Calculated properties

TiFeBN (space group Cmcm, #63) | r2SCAN | total magnetic moment per atom 0.4 μB/atom
MgInF3 (space group R-3, #148) | r2SCAN+rVV10 | total magnetic moment per atom 0.0 μB/atom
K2Al2Si3O10·2H2O (space group Fdd2, #43) | r2SCAN+rVV10 | calculated band gap Eg 5.5 eV
URhPtGaSi (space group Cmme, #67) | r2SCAN | total magnetic moment per atom 0.0 μB/atom
CaPt3S4 (space group Pm-3n) | HSE06 | calculated smallest valence-to-conduction band separation at the same k-point 0.44 eV
CsVS2 (space group P-1) | r2SCAN+rVV10 | total magnetic moment per atom 0.0 μB/atom
ReS2Br8 (space group C2/m, #12) | r2SCAN+rVV10 | maximum magnetic moment on an individual atom 0.45 Bohr magnetons | magnetization 0.00 T | min(E_non-FM) − EFM -4 meV per magnetic atom
EuCo2Si2 (space group I4/mmm) | PBE | shear modulus of elasticity 82.8 GPa | modulus of elasticity 199 GPa
TaVB4 (space group P6/mmm, #191) | r2SCAN | atomic volume 8 A^3/atom
VMo4GeB2 (space group I4/mcm, #140) | r2SCAN | ΔEf -0.5 eV per atom
SiOS (space group Cmc21, #36) | HSE06 | calculated band gap Eg 4.9 eV
Ba3Lu2W2O12 (space group P-4m2, #115) | r2SCAN | atomic volume 15 A^3/atom